DFT results

r²SCAN on r²SCAN+rVV10 geometries predicts that a surface Hf atom (bonded to 6 O; 0.9 Å below the adsorbate-free surface's top heavy atom) beside reacted iPrOH (split into C3H7O (on Hf) and H (on O)) on bare monoclinic HfO2(001) (coverage 0.95 per nm²) (remark: the surface is metastable, as it has a lower form; other products may be lower) has an initial-state Bader charge of Hf (no core hole) of 2.65 e and a Bader charge on Hf in the core-hole state, including the charge of the hole of 2.79 e.